Formula, Symmetry, Case, Method, Remark, Isotropic component of the ¹⁷⁷Hf hyperfine tensor [MHz], ¹⁷⁷Hf dipolar HFC A_dip (A∥ = A_iso + 2A_dip) [MHz]
monoclinic HfO2, P2_1/c, "Nb–vacancy defect pair (Nb_Hf–v_O), charge 0, spin 1/2, on the O site with 4 Hf at a mean 2.20 Å, about C1 symmetry, nucleus: Hf with 7 O at 2.04 to 2.26 Å, 3.32 Å from the atom with the most spin", DD-PBE0 on HSE06 geometries, hardly checked against measurements for such a metal; the isotropic part lacks core polarization, 7.20, 0.28